Relaxed structures from a DFT study of the reaction GeH2* → GeH* + H* (decomposition of an adsorbed fragment; the group's H moves to a surface Ge atom that is bonded to its site) bridging neighbouring atoms of two dimers in one row (Ge and Ge) on otherwise clean Ge(001)-2×1

They can include metastable forms and reference structures, such as a clean host or a free molecule. Learned potentials proposed many of the starting structures, and made any amorphous part.

A slab (Ge113H36), relaxed in r2SCAN+rVV10 with the first 64 atoms held:
149
Lattice="16.001 0 0 0 16.001 0 0 0 25" pbc="T T F"
H 2 0.829 6
H 6 0.829 6
H 10.001 0.829 6
H 14.001 0.829 6
H 2 3.171 6
H 6 3.171 6
H 10.001 3.171 6
H 14.001 3.171 6
H 2 4.829 6
H 6 4.829 6
H 10.001 4.829 6
H 14.001 4.829 6
H 2 7.171 6
H 6 7.171 6
H 10.001 7.171 6
H 14.001 7.171 6
H 2 8.83 6
H 6 8.83 6
H 10.001 8.83 6
H 14.001 8.83 6
H 2 11.172 6
H 6 11.172 6
H 10.001 11.172 6
H 14.001 11.172 6
H 2 12.83 6
H 6 12.83 6
H 10.001 12.83 6
H 14.001 12.83 6
H 2 15.172 6
H 6 15.172 6
H 10.001 15.172 6
H 14.001 15.172 6
Ge 2 2 7
Ge 6 2 7
Ge 10.001 2 7
Ge 14.001 2 7
Ge 2 6 7
Ge 6 6 7
Ge 10.001 6 7
Ge 14.001 6 7
Ge 2 10.001 7
Ge 6 10.001 7
Ge 10.001 10.001 7
Ge 14.001 10.001 7
Ge 2 14.001 7
Ge 6 14.001 7
Ge 10.001 14.001 7
Ge 14.001 14.001 7
Ge 0 2 8.414
Ge 4 2 8.414
Ge 8.001 2 8.414
Ge 12.001 2 8.414
Ge 0 6 8.414
Ge 4 6 8.414
Ge 8.001 6 8.414
Ge 12.001 6 8.414
Ge 0 10.001 8.414
Ge 4 10.001 8.414
Ge 8.001 10.001 8.414
Ge 12.001 10.001 8.414
Ge 0 14.001 8.414
Ge 4 14.001 8.414
Ge 8.001 14.001 8.414
Ge 12.001 14.001 8.414
Ge 15.933 0 9.825
Ge 4.061 4.003 9.831
Ge 7.983 4 9.83
Ge 12.036 4.007 9.844
Ge 15.971 4.002 9.832
Ge 4.009 7.993 9.817
Ge 7.953 7.997 9.815
Ge 12.04 7.983 9.804
Ge 15.947 7.997 9.822
Ge 4.056 12.01 9.813
Ge 7.985 12.007 9.814
Ge 12.076 12.015 9.803
Ge 15.994 12.003 9.824
Ge 4.021 15.997 9.837
Ge 7.941 15.999 9.833
Ge 11.995 15.995 9.838
Ge 1.965 0.001 11.145
Ge 2.023 4.001 11.145
Ge 1.972 8 11.149
Ge 10.003 7.955 11.102
Ge 2.036 12.002 11.147
Ge 10.045 12.039 11.099
Ge 9.999 4.022 11.192
Ge 9.954 15.974 11.189
Ge 13.961 0.004 11.332
Ge 6.034 4.003 11.345
Ge 14.009 4.011 11.347
Ge 5.973 7.986 11.3
Ge 13.985 7.986 11.324
Ge 6.017 12.027 11.305
Ge 14.032 12.003 11.317
Ge 5.984 15.99 11.356
Ge 10.121 9.998 12.347
Ge 1.992 2.001 12.534
Ge 1.987 5.999 12.538
Ge 2.026 10.001 12.538
Ge 1.991 14.003 12.537
Ge 9.983 1.996 12.55
Ge 9.978 6.027 12.596
Ge 9.93 13.966 12.586
Ge 5.983 10.003 12.7
Ge 5.994 2 12.808
Ge 13.989 2.001 12.802
Ge 5.992 6.017 12.809
Ge 13.965 6.006 12.823
Ge 14.04 9.999 12.76
Ge 6.019 13.987 12.837
Ge 14.001 13.997 12.785
Ge 8.188 10.017 13.74
Ge 11.918 9.992 14.003
Ge 0.08 1.875 14.132
Ge 3.901 2.13 14.135
Ge 11.899 2.142 14.147
Ge 3.9 5.872 14.131
Ge 0.073 6.137 14.135
Ge 0.107 9.873 14.124
Ge 3.949 10.132 14.132
Ge 3.906 13.87 14.129
Ge 11.895 13.953 14.107
Ge 0.081 14.13 14.138
Ge 8.081 1.868 14.153
Ge 11.855 5.934 14.159
Ge 8.048 6.119 14.231
Ge 8.089 14.025 14.252
Ge 0.975 4.007 14.921
Ge 3.025 8.009 14.916
Ge 0.995 12.001 14.919
Ge 3.005 15.998 14.919
Ge 10.952 0.035 14.955
Ge 9.025 3.985 14.976
Ge 11.27 8.034 15.305
Ge 8.778 8.27 15.348
Ge 8.701 11.804 15.33
Ge 11.199 11.926 15.312
Ge 0.615 0.004 15.747
Ge 3.368 4.002 15.748
Ge 0.633 8.007 15.744
Ge 3.39 12.002 15.745
Ge 11.407 4.026 15.75
Ge 8.583 15.988 15.782
H 11.777 11.899 16.738
H 11.793 8.13 16.75
Ge 8.049 10.026 16.995
H 6.513 10.001 17.081
H 8.606 10.031 18.429

A slab (Ge113H34), relaxed in r2SCAN+rVV10 with the first 64 atoms held:
147
Lattice="16.001 0 0 0 16.001 0 0 0 25" pbc="T T F"
H 2 0.829 6
H 6 0.829 6
H 10.001 0.829 6
H 14.001 0.829 6
H 2 3.171 6
H 6 3.171 6
H 10.001 3.171 6
H 14.001 3.171 6
H 2 4.829 6
H 6 4.829 6
H 10.001 4.829 6
H 14.001 4.829 6
H 2 7.171 6
H 6 7.171 6
H 10.001 7.171 6
H 14.001 7.171 6
H 2 8.83 6
H 6 8.83 6
H 10.001 8.83 6
H 14.001 8.83 6
H 2 11.172 6
H 6 11.172 6
H 10.001 11.172 6
H 14.001 11.172 6
H 2 12.83 6
H 6 12.83 6
H 10.001 12.83 6
H 14.001 12.83 6
H 2 15.172 6
H 6 15.172 6
H 10.001 15.172 6
H 14.001 15.172 6
Ge 2 2 7
Ge 6 2 7
Ge 10.001 2 7
Ge 14.001 2 7
Ge 2 6 7
Ge 6 6 7
Ge 10.001 6 7
Ge 14.001 6 7
Ge 2 10.001 7
Ge 6 10.001 7
Ge 10.001 10.001 7
Ge 14.001 10.001 7
Ge 2 14.001 7
Ge 6 14.001 7
Ge 10.001 14.001 7
Ge 14.001 14.001 7
Ge 0 2 8.414
Ge 4 2 8.414
Ge 8.001 2 8.414
Ge 12.001 2 8.414
Ge 0 6 8.414
Ge 4 6 8.414
Ge 8.001 6 8.414
Ge 12.001 6 8.414
Ge 0 10.001 8.414
Ge 4 10.001 8.414
Ge 8.001 10.001 8.414
Ge 12.001 10.001 8.414
Ge 0 14.001 8.414
Ge 4 14.001 8.414
Ge 8.001 14.001 8.414
Ge 12.001 14.001 8.414
Ge 15.935 0 9.823
Ge 4.061 4.003 9.83
Ge 7.982 4.002 9.83
Ge 12.034 4.008 9.845
Ge 15.973 4.002 9.83
Ge 4.008 7.992 9.815
Ge 7.954 7.998 9.82
Ge 12.04 7.983 9.806
Ge 15.946 7.997 9.821
Ge 4.055 12.01 9.811
Ge 7.986 12.006 9.818
Ge 12.075 12.016 9.806
Ge 15.994 12.003 9.823
Ge 4.022 15.997 9.836
Ge 7.941 15.998 9.834
Ge 11.994 15.994 9.838
Ge 1.966 0.001 11.144
Ge 2.024 4 11.144
Ge 1.972 8 11.146
Ge 10.008 7.958 11.113
Ge 2.036 12.002 11.146
Ge 10.048 12.048 11.109
Ge 9.998 4.025 11.195
Ge 9.955 15.975 11.191
Ge 13.964 0.005 11.327
Ge 6.032 4.001 11.343
Ge 14.011 4.006 11.342
Ge 5.969 7.982 11.299
Ge 13.985 7.985 11.324
Ge 6.014 12.029 11.304
Ge 14.033 12.003 11.316
Ge 5.983 15.989 11.355
Ge 10.105 10.005 12.362
Ge 1.993 2.001 12.534
Ge 9.985 1.998 12.547
Ge 1.987 5.999 12.535
Ge 2.024 10.001 12.536
Ge 1.992 14.003 12.534
Ge 9.967 6.037 12.611
Ge 9.92 13.966 12.605
Ge 5.968 10.002 12.693
Ge 5.997 1.999 12.807
Ge 13.99 1.999 12.798
Ge 5.991 6.012 12.808
Ge 13.972 6.001 12.817
Ge 14.041 9.999 12.759
Ge 6.017 13.988 12.838
Ge 14.008 13.999 12.78
Ge 8.16 10.018 13.743
Ge 11.933 9.983 14.022
Ge 0.08 1.872 14.13
Ge 3.903 2.131 14.133
Ge 11.899 2.128 14.136
Ge 3.899 5.872 14.128
Ge 0.075 6.134 14.132
Ge 0.105 9.871 14.12
Ge 3.943 10.132 14.132
Ge 3.904 13.872 14.127
Ge 11.913 13.945 14.112
Ge 0.083 14.131 14.134
Ge 8.083 1.861 14.151
Ge 11.87 5.913 14.156
Ge 8.033 6.118 14.245
Ge 8.075 14.028 14.264
Ge 3.005 -0.001 14.919
Ge 10.961 0.021 14.943
Ge 0.977 4.004 14.917
Ge 3.023 8.008 14.914
Ge 0.992 12.001 14.915
Ge 9.02 3.981 14.971
Ge 11.283 8.014 15.319
Ge 8.776 8.271 15.346
Ge 8.682 11.803 15.329
Ge 11.206 11.928 15.334
Ge 0.615 0.003 15.746
Ge 3.368 4.003 15.746
Ge 11.404 4.007 15.738
Ge 0.629 8.006 15.742
Ge 3.385 12.003 15.743
Ge 8.594 15.99 15.787
Ge 8.03 10.023 16.992
H 6.493 9.989 17.063
H 8.575 10.033 18.43

A slab (Ge113H34), relaxed in r2SCAN+rVV10 with the first 64 atoms held:
147
Lattice="16.001 0 0 0 16.001 0 0 0 25" pbc="T T F"
H 2 0.829 6
H 6 0.829 6
H 10.001 0.829 6
H 14.001 0.829 6
H 2 3.171 6
H 6 3.171 6
H 10.001 3.171 6
H 14.001 3.171 6
H 2 4.829 6
H 6 4.829 6
H 10.001 4.829 6
H 14.001 4.829 6
H 2 7.171 6
H 6 7.171 6
H 10.001 7.171 6
H 14.001 7.171 6
H 2 8.83 6
H 6 8.83 6
H 10.001 8.83 6
H 14.001 8.83 6
H 2 11.172 6
H 6 11.172 6
H 10.001 11.172 6
H 14.001 11.172 6
H 2 12.83 6
H 6 12.83 6
H 10.001 12.83 6
H 14.001 12.83 6
H 2 15.172 6
H 6 15.172 6
H 10.001 15.172 6
H 14.001 15.172 6
Ge 2 2 7
Ge 6 2 7
Ge 10.001 2 7
Ge 14.001 2 7
Ge 2 6 7
Ge 6 6 7
Ge 10.001 6 7
Ge 14.001 6 7
Ge 2 10.001 7
Ge 6 10.001 7
Ge 10.001 10.001 7
Ge 14.001 10.001 7
Ge 2 14.001 7
Ge 6 14.001 7
Ge 10.001 14.001 7
Ge 14.001 14.001 7
Ge 0 2 8.414
Ge 4 2 8.414
Ge 8.001 2 8.414
Ge 12.001 2 8.414
Ge 0 6 8.414
Ge 4 6 8.414
Ge 8.001 6 8.414
Ge 12.001 6 8.414
Ge 0 10.001 8.414
Ge 4 10.001 8.414
Ge 8.001 10.001 8.414
Ge 12.001 10.001 8.414
Ge 0 14.001 8.414
Ge 4 14.001 8.414
Ge 8.001 14.001 8.414
Ge 12.001 14.001 8.414
Ge 7.945 -0.002 9.833
Ge 15.935 0 9.824
Ge 4.057 4.001 9.826
Ge 7.982 4 9.822
Ge 12.048 4.004 9.833
Ge 15.977 4.001 9.826
Ge 4.003 7.994 9.814
Ge 7.96 8.002 9.823
Ge 12.032 7.994 9.816
Ge 15.941 7.999 9.823
Ge 4.051 12.008 9.812
Ge 7.991 12.003 9.82
Ge 12.068 12.006 9.82
Ge 15.986 12.002 9.823
Ge 4.019 15.998 9.833
Ge 12.003 15.998 9.834
Ge 1.966 0 11.145
Ge 2.024 4 11.144
Ge 1.97 8 11.148
Ge 9.998 7.99 11.143
Ge 2.031 12.004 11.143
Ge 10.034 12.031 11.138
Ge 10.009 4.01 11.161
Ge 9.964 15.986 11.18
Ge 13.968 -0.001 11.33
Ge 6.03 3.99 11.33
Ge 14.021 4.003 11.336
Ge 5.971 7.987 11.292
Ge 13.981 7.996 11.334
Ge 6.016 12.025 11.298
Ge 14.035 12.003 11.329
Ge 5.981 15.992 11.344
Ge 1.995 2.002 12.534
Ge 10.003 2.006 12.544
Ge 1.99 5.998 12.535
Ge 2.024 10.004 12.533
Ge 10.192 10.017 12.464
Ge 1.994 14.001 12.537
Ge 10.015 6.009 12.554
Ge 9.969 13.988 12.587
Ge 5.946 10.003 12.7
Ge 6 1.996 12.804
Ge 13.992 1.999 12.793
Ge 5.97 6.005 12.778
Ge 13.981 5.996 12.803
Ge 14.023 10.002 12.786
Ge 6.01 13.989 12.817
Ge 13.985 14.002 12.79
Ge 8.138 9.984 13.795
Ge 8.091 1.841 14.14
Ge 0.081 1.871 14.128
Ge 3.906 2.126 14.13
Ge 11.908 2.119 14.143
Ge 3.9 5.864 14.131
Ge 11.883 5.907 14.134
Ge 8.056 6.025 14.131
Ge 0.077 6.13 14.129
Ge 0.108 9.877 14.118
Ge 3.932 10.132 14.142
Ge 11.961 10.127 14.143
Ge 11.913 13.843 14.144
Ge 3.909 13.869 14.127
Ge 0.075 14.129 14.127
Ge 8.086 14.06 14.195
Ge 0.98 4 14.916
Ge 3.021 8.001 14.913
Ge 0.991 12.006 14.917
Ge 3.007 15.996 14.916
Ge 11.01 15.976 14.911
Ge 9.044 3.939 14.97
Ge 8.958 11.929 15.172
Ge 11.372 8.027 15.265
Ge 8.871 8.081 15.257
Ge 0.617 -0.002 15.737
Ge 3.372 3.994 15.747
Ge 11.43 4.013 15.747
Ge 0.632 8.006 15.735
Ge 3.388 12.007 15.751
Ge 11.449 11.968 15.775
Ge 8.632 15.975 15.753
H 6.383 9.934 16.244
Ge 7.931 10.024 16.484
H 11.76 8.027 16.756

A slab (Ge113H34), relaxed in r2SCAN+rVV10 with the first 64 atoms held:
147
Lattice="16.001 0 0 0 16.001 0 0 0 25" pbc="T T F"
H 2 0.829 6
H 6 0.829 6
H 10.001 0.829 6
H 14.001 0.829 6
H 2 3.171 6
H 6 3.171 6
H 10.001 3.171 6
H 14.001 3.171 6
H 2 4.829 6
H 6 4.829 6
H 10.001 4.829 6
H 14.001 4.829 6
H 2 7.171 6
H 6 7.171 6
H 10.001 7.171 6
H 14.001 7.171 6
H 2 8.83 6
H 6 8.83 6
H 10.001 8.83 6
H 14.001 8.83 6
H 2 11.172 6
H 6 11.172 6
H 10.001 11.172 6
H 14.001 11.172 6
H 2 12.83 6
H 6 12.83 6
H 10.001 12.83 6
H 14.001 12.83 6
H 2 15.172 6
H 6 15.172 6
H 10.001 15.172 6
H 14.001 15.172 6
Ge 2 2 7
Ge 6 2 7
Ge 10.001 2 7
Ge 14.001 2 7
Ge 2 6 7
Ge 6 6 7
Ge 10.001 6 7
Ge 14.001 6 7
Ge 2 10.001 7
Ge 6 10.001 7
Ge 10.001 10.001 7
Ge 14.001 10.001 7
Ge 2 14.001 7
Ge 6 14.001 7
Ge 10.001 14.001 7
Ge 14.001 14.001 7
Ge 0 2 8.414
Ge 4 2 8.414
Ge 8.001 2 8.414
Ge 12.001 2 8.414
Ge 0 6 8.414
Ge 4 6 8.414
Ge 8.001 6 8.414
Ge 12.001 6 8.414
Ge 0 10.001 8.414
Ge 4 10.001 8.414
Ge 8.001 10.001 8.414
Ge 12.001 10.001 8.414
Ge 0 14.001 8.414
Ge 4 14.001 8.414
Ge 8.001 14.001 8.414
Ge 12.001 14.001 8.414
Ge 4.02 -0.001 9.831
Ge 7.944 -0.001 9.828
Ge 15.942 0.001 9.821
Ge 4.06 4.002 9.827
Ge 7.992 4 9.83
Ge 12.045 4.005 9.839
Ge 15.974 4.002 9.83
Ge 4.003 7.994 9.817
Ge 7.956 8.002 9.818
Ge 12.031 7.992 9.819
Ge 15.94 7.999 9.821
Ge 4.048 12.008 9.811
Ge 7.988 12 9.821
Ge 12.06 12.005 9.819
Ge 15.984 12.001 9.824
Ge 12.012 15.997 9.827
Ge 1.97 0.003 11.146
Ge 2.024 4.002 11.143
Ge 1.967 8 11.149
Ge 9.987 7.959 11.138
Ge 2.028 12.004 11.144
Ge 10.03 12 11.145
Ge 10.015 4.011 11.185
Ge 9.971 15.983 11.161
Ge 5.982 0.001 11.342
Ge 13.976 0.01 11.323
Ge 6.034 3.998 11.331
Ge 14.016 4.017 11.344
Ge 5.971 7.986 11.293
Ge 13.986 7.989 11.333
Ge 6.012 12.025 11.299
Ge 14.026 11.995 11.327
Ge 1.999 2.004 12.533
Ge 9.999 1.984 12.544
Ge 1.989 5.998 12.538
Ge 2.023 10.005 12.534
Ge 10.188 9.968 12.464
Ge 1.996 14.002 12.535
Ge 10.026 6.009 12.592
Ge 9.962 13.982 12.55
Ge 5.944 10.001 12.701
Ge 6.003 2.006 12.805
Ge 13.999 2.004 12.793
Ge 5.984 6.011 12.786
Ge 13.953 6.004 12.826
Ge 14.024 9.997 12.784
Ge 6 13.998 12.808
Ge 14.015 14.006 12.769
Ge 8.136 10.041 13.796
Ge 0.087 1.877 14.128
Ge 8.098 1.883 14.141
Ge 3.908 2.134 14.131
Ge 11.915 2.152 14.142
Ge 3.904 5.869 14.129
Ge 0.069 6.136 14.124
Ge 11.964 9.849 14.137
Ge 0.106 9.874 14.119
Ge 3.932 10.132 14.142
Ge 3.907 13.876 14.128
Ge 11.917 13.969 14.082
Ge 0.086 14.132 14.133
Ge 8.05 6.081 14.18
Ge 11.875 6.051 14.191
Ge 8.089 14.119 14.163
Ge 3.007 0.004 14.916
Ge 10.973 0.048 14.946
Ge 0.978 4.012 14.917
Ge 3.021 8 14.914
Ge 0.993 12.002 14.917
Ge 9.064 3.992 14.956
Ge 9.029 8.126 15.216
Ge 8.788 11.971 15.227
Ge 11.285 11.922 15.277
Ge 0.619 0.006 15.741
Ge 3.37 4.002 15.747
Ge 11.436 4.065 15.705
Ge 0.631 8.004 15.736
Ge 3.39 12.009 15.75
Ge 8.591 0.007 15.765
Ge 11.521 7.995 15.76
H 6.382 10.002 16.241
Ge 7.931 9.994 16.489
H 11.735 11.988 16.748
